## aqueous conversion of [Zn(C5H7O2)(OH)(H2O)3] (octahedral, singlet, ligand bound by 2 carbonyl O) to [Zn(C5H7O2)(OH)(H2O)2] (trigonal bipyramidal, singlet, ligand bound by 2 carbonyl O), balanced by liquid water; ligand, in any protonation state: acetylacetonate
PBE0-D3(BJ)/SMD//B3LYP-D4 with no outer waters results
remark: not checked against measurements
ΔG°(25 °C): -8.7 kJ mol⁻¹

## the aqueous conversion of [Ni(HO2)2(H2O)4] (octahedral, triplet, ligand bound by 2 O, protonated at O ×2) to [Ni(HO2)2(H2O)3] (square pyramidal, triplet, ligand bound by 2 O, protonated at O ×2), balanced by liquid water; ligand, in any protonation state: peroxide
PBE0-D3(BJ)/SMD//B3LYP-D4 with no outer waters results
remark: not checked against measurements
ΔG°(25 °C): 3.9 kJ mol⁻¹

## aqueous conversion of [Fe(NH3)2(OH)(H2O)2]⁺ (trigonal bipyramidal, quintet) to [Fe(NH3)2(OH)(H2O)]⁺ (tetrahedral, quintet), liquid water as the balancing species
r2SCAN-D4/SMD//B3LYP-D4 with no outer waters results
remark: not checked against measurements
ΔG°(25 °C): 6.3 kJ mol⁻¹

## the aqueous conversion of [Ce(NH2OH)(H2O)7]³⁺ (dodecahedral, doublet, ligand bound by 1 O on N, protonated at amine N) to [Ce(NH2OH)(H2O)6]³⁺ (capped trigonal prismatic, doublet, ligand bound by 1 O on N, protonated at amine N), balanced by liquid water; ligand, in any protonation state: hydroxylamine
r2SCAN-D4/SMD//B3LYP-D4 with no outer waters results
remark: not checked against measurements; Ce's f orbital was held fixed, which can move it by several kJ/mol
ΔG°(25 °C): 5.4 kJ mol⁻¹

## the aqueous conversion of [Ta(O2)2(OH)2(H2O)]⁻ (distorted pentagonal bipyramidal, singlet, ligand bound by 4 O) to [Ta(O2)2(OH)2]⁻ (trigonal prismatic, singlet, ligand bound by 4 O), balanced by liquid water; ligand, in any protonation state: peroxide
ωB97M-V/SMD//B3LYP-D4 with no outer waters results
remark: not checked against measurements
ΔG°(25 °C): 9.3 kJ mol⁻¹

## the aqueous conversion of C10H16N2O8 (singlet, protonated at amine N ×2 and carboxyl O ×2) to C10H16N2O8 (singlet, closed by a hydrogen bond from an acidic OH to another of its oxygens, protonated at amine N ×2 and carboxyl O ×2), ligand, in any protonation state: ethylenediaminetetraacetate
ωB97M-V/SMD//B3LYP-D4 with 12 explicit outer waters and a learned potential's vibrations results
remark: not checked against measurements; unsure by about 10 kJ/mol
ΔG°(25 °C): 19.0 kJ mol⁻¹

## aqueous conversion of [Ce(C3H3O4)(OH)(H2O)6]²⁺ (square antiprismatic, singlet, ligand bound by 1 carboxyl O, protonated at carboxyl O) to [Ce(C3H3O4)(OH)(H2O)5]²⁺ (pentagonal bipyramidal, singlet, ligand bound by 1 carboxyl O, protonated at carboxyl O), balanced by liquid water; ligand, in any protonation state: malonate
r2SCAN-D4/SMD//B3LYP-D4 with no outer waters results
remark: not checked against measurements
ΔG°(25 °C): 15.8 kJ mol⁻¹

## aqueous conversion of [Ga(C3H5NO2S)(H2O)3]⁺ (octahedral, singlet, ligand bound by 1 amine N, 1 carboxyl O and 1 thiol S) to [Ga(C3H6NO2S)(OH)(H2O)3]⁺ (octahedral, singlet, ligand bound by 1 amine N and 1 carboxyl O, protonated at thiol S), balanced by liquid water; ligand, in any protonation state: L-cysteinate
r2SCAN-D4/SMD//B3LYP-D4 with no outer waters results
remark: not checked against measurements
ΔG°(25 °C): 6.5 kJ mol⁻¹

## the aqueous conversion of [CdCl(H2O)5]⁺ (octahedral, singlet) to [CdCl(H2O)4]⁺ (trigonal bipyramidal, singlet), balanced by liquid water
r2SCAN-D4/SMD//B3LYP-D4 with no outer waters results
remark: not checked against measurements
ΔG°(25 °C): 5.5 kJ mol⁻¹

## the aqueous conversion of [Hg(NH3)3(H2O)2]²⁺ (trigonal bipyramidal, singlet) to [Hg(NH3)3]²⁺ (T-shaped, singlet), balanced by liquid water
LC-ωPBE-D3(BJ)/SMD//B3LYP-D4 with no outer waters results
remark: not checked against measurements
ΔG°(25 °C): -10.6 kJ mol⁻¹

## aqueous conversion of [Co(C4H4O5)(H2O)3] (octahedral, quartet, ligand bound by 1 alcohol OH and 2 carboxyl O, protonated at coordinated alcohol O) to [Co(C4H4O5)(H2O)4] (octahedral, quartet, ligand bound by 2 carboxyl O, protonated at alcohol O), balanced by liquid water; ligand, in any protonation state: L-malate
ωB97M-V/SMD//B3LYP-D4 with no outer waters results
remark: not checked against measurements
ΔG°(25 °C): 20.3 kJ mol⁻¹

## aqueous conversion of [Zn(C3H4N2)(OH)(H2O)3]⁺ (trigonal bipyramidal, singlet, ligand bound by 1 ring N, protonated at ring N) to [Zn(C3H4N2)(OH)(H2O)2]⁺ (tetrahedral, singlet, ligand bound by 1 ring N, protonated at ring N), balanced by liquid water; ligand, in any protonation state: imidazole
r2SCAN-D4/SMD//B3LYP-D4 with no outer waters results
remark: not checked against measurements
ΔG°(25 °C): -0.2 kJ mol⁻¹

## aqueous conversion of [Ni(C6H6NO6)(H2O)2]⁻ (octahedral, triplet, ligand bound by 1 amine N and 3 carboxyl O) to [Ni(C6H6NO6)(H2O)]⁻ (square pyramidal, triplet, ligand bound by 1 amine N and 3 carboxyl O), balanced by liquid water; ligand, in any protonation state: nitrilotriacetate
ωB97M-V/SMD//B3LYP-D4 with no outer waters results
remark: not checked against measurements
ΔG°(25 °C): 20.9 kJ mol⁻¹

## aqueous conversion of [In(SO3)(H2O)5]⁺ (pentagonal bipyramidal, singlet, ligand bound by 2 O) to [In(HSO3)(OH)(H2O)4]⁺ (octahedral, singlet, ligand bound by 1 O, protonated at O), balanced by liquid water; ligand, in any protonation state: sulfite
r2SCAN-D4/SMD//B3LYP-D4 with no outer waters results
remark: not checked against measurements
ΔG°(25 °C): 12.9 kJ mol⁻¹

## aqueous conversion of [Zn(C2H3O3)(H2O)4]⁺ (octahedral, singlet, ligand bound by 1 alcohol OH and 1 carboxyl O, protonated at coordinated alcohol O) to [Zn(C2H3O3)(H2O)5]⁺ (octahedral, singlet, ligand bound by 1 carboxyl O, protonated at alcohol O), balanced by liquid water; ligand, in any protonation state: glycolate
ωB97M-V/SMD//B3LYP-D4 with 12 explicit outer waters and a learned potential's vibrations results
remark: not checked against measurements; unsure by about 10 kJ/mol
ΔG°(25 °C): 11.0 kJ mol⁻¹

## aqueous conversion of [TaO(H3SiO4)(OH)3(H2O)]⁻ (distorted octahedral, singlet, ligand bound by 1 O, protonated at O ×3) to [TaO(H3SiO4)(OH)3]⁻ (square pyramidal, singlet, ligand bound by 1 O, protonated at O ×3), balanced by liquid water; ligand, in any protonation state: silicate
LC-ωPBE-D3(BJ)/SMD//B3LYP-D4 with no outer waters results
remark: not checked against measurements
ΔG°(25 °C): 0.5 kJ mol⁻¹

## aqueous conversion of [B(C6H5O2)(OH)2] (trigonal planar, singlet, ligand bound by 1 phenolic O, protonated at phenolic O) to [B(C6H4O2)(OH)] (trigonal planar, singlet, ligand bound by 2 phenolic O), balanced by liquid water; ligand, in any protonation state: catecholate
ωB97M-V/SMD//B3LYP-D4 with no outer waters results
remark: not checked against measurements
ΔG°(25 °C): -3.3 kJ mol⁻¹

## the aqueous conversion of [Co(C3H5O3)(H2O)5]⁺ (octahedral, quartet, ligand bound by 1 carboxyl O, protonated at alcohol O) to [Co(C3H5O3)(H2O)4]⁺ (octahedral, quartet, ligand bound by 1 alcohol OH and 1 carboxyl O, protonated at coordinated alcohol O), balanced by liquid water; ligand, in any protonation state: L-lactate
PBE0-D3(BJ)/SMD//B3LYP-D4 with no outer waters results
remark: not checked against measurements
ΔG°(25 °C): -1.5 kJ mol⁻¹

## aqueous conversion of [Ru(P2O7)(H2O)4]⁻ (octahedral, doublet, ligand bound by 2 phosphoryl O) to [Ru(HP2O7)(OH)(H2O)3]⁻ (octahedral, doublet, ligand bound by 2 phosphoryl O, protonated at phosphoryl O), balanced by liquid water; ligand, in any protonation state: pyrophosphate
ωB97M-V/SMD//B3LYP-D4 with no outer waters results
remark: not checked against measurements
ΔG°(25 °C): -4.0 kJ mol⁻¹

## aqueous conversion of [TiO(C2F3O2)(OH)(H2O)3] (distorted octahedral, singlet, ligand bound by 1 carboxyl O) to [TiO(C2F3O2)(OH)(H2O)2] (square pyramidal, singlet, ligand bound by 1 carboxyl O), balanced by liquid water; ligand, in any protonation state: trifluoroacetate
PBE0-D3(BJ)/SMD//B3LYP-D4 with no outer waters results
remark: not checked against measurements
ΔG°(25 °C): -1.9 kJ mol⁻¹

## aqueous conversion of [Zn(HO2)3(H2O)2]⁻ (trigonal bipyramidal, singlet, ligand bound by 3 O, protonated at O ×3) to [Zn(HO2)(H2O2)2(OH)2]⁻ (trigonal bipyramidal, singlet, ligand bound by 1 O and 2 OH, protonated at O ×3 and coordinated O ×2), balanced by liquid water; ligand, in any protonation state: peroxide
r2SCAN-D4/SMD//B3LYP-D4 with no outer waters results
remark: not checked against measurements
ΔG°(25 °C): -8.0 kJ mol⁻¹

## aqueous conversion of [In(C5H7O2)(H2O)4]²⁺ (octahedral, singlet, ligand bound by 2 carbonyl O) to [In(C5H7O2)(H2O)5]²⁺ (capped trigonal prismatic, singlet, ligand bound by 2 carbonyl O), balanced by liquid water; ligand, in any protonation state: acetylacetonate
r2SCAN-D4/SMD//B3LYP-D4 with no outer waters results
remark: not checked against measurements; a structure keeps a stray imaginary mode
ΔG°(25 °C): 11.8 kJ mol⁻¹

## aqueous conversion of [Ni(C2H7NO)2(H2O)2]²⁺ (octahedral, triplet, ligand bound by 2 alcohol OH and 2 amine N, protonated at coordinated alcohol O ×2) to [Ni(C2H7NO)2(H2O)3]²⁺ (octahedral, triplet, ligand bound by 1 alcohol OH and 2 amine N, protonated at alcohol O and coordinated alcohol O), balanced by liquid water; ligand, in any protonation state: ethanolamine
ωB97M-V/SMD//B3LYP-D4 with 12 explicit outer waters and a learned potential's vibrations results
remark: not checked against measurements; unsure by about 10 kJ/mol
ΔG°(25 °C): 11.0 kJ mol⁻¹

## aqueous conversion of [Ga(C3H3O4)(H2O)5]²⁺ (octahedral, singlet, ligand bound by 1 carboxyl O, protonated at carboxyl O) to [Ga(C3H3O4)(H2O)4]²⁺ (octahedral, singlet, ligand bound by 2 carboxyl O, protonated at carboxyl O), balanced by liquid water; ligand, in any protonation state: malonate
r2SCAN-D4/SMD//B3LYP-D4 with no outer waters results
remark: not checked against measurements
ΔG°(25 °C): 8.7 kJ mol⁻¹